DFT results

Formula  Symmetry  Method  Energy separation between the two highest valence bands [eV]
Tl(NH3)2Cl  C2/c  r²SCAN+rVV10  0.24
C12H16NiO2S8  P-1, triclinic  r²SCAN+rVV10  0.09
Br4Cs2Hg  P2_1/c, monoclinic  r²SCAN+rVV10  0.00
C8H10Br2  C2/c, monoclinic  r²SCAN+rVV10  0.00
GaO4SiTl  P31c, trigonal  r²SCAN  0.05
C9H14N3O10S3Sm  P-1, triclinic  r²SCAN+rVV10  0.05
C16H16Cl2N2O3  P-1, triclinic  r²SCAN+rVV10  0.03
O3SnZn  Pnma, orthorhombic  r²SCAN  0.00
Dy3S6Tm  R-3, rhombohedral  r²SCAN+rVV10  0.00
NaCa2AcO4  I4/mmm  r²SCAN  0.00
BiCsSe2  R3m, rhombohedral  r²SCAN+rVV10  0.46
F6GeRa  R-3, rhombohedral  r²SCAN  0.12
Cs2RbAs2Cl9  P-3m1  r²SCAN+rVV10  1.20
AgO4Ra2Sc  P4/mmm, tetragonal  r²SCAN  0.00
InLaSe3Zn  Pnma, orthorhombic  r²SCAN+rVV10  0.21
SrPbTe2  P4/mmm  r²SCAN+rVV10  0.49
C7H8AgN3O4  P-1, triclinic  r²SCAN+rVV10  0.27
GeLi2S4Zr  P2/m, monoclinic  r²SCAN  1.44
Sr2SnF8  Cm  r²SCAN  0.00
C7H2ClF3O2  P21/c  r²SCAN+rVV10  0.00
Li6NBr2Cl  I4/m  r²SCAN  0.00
Fr2H8Mg3  C2/m, monoclinic  r²SCAN  0.36
BaO4SiSr  P2_12_12_1, orthorhombic  r²SCAN  0.00
I4SnTl2  Cmmm, orthorhombic  r²SCAN+rVV10  0.73